Crystal & Space group & Method & Volume per atom [Å3/atom] \\
\hline
FeMnNi$_{9}$Pt & P4mm, tetragonal & PBEsol & 11.0 \\
PbCd2S3 & C2/c & PET-OMAD-S (machine-learned potential) & 21.6 \\